{"formula": "AgGa3Ge4Sr2", "sg": "P-4m2", "case": "neutral Ag-on-Ga antisite defect (5-fold site), pure-element reservoirs, 30-atom supercell", "xc": "LDA", "remark": "doubtful: it includes the strain energy of another functional's geometry", "formation energy [eV]": -0.03}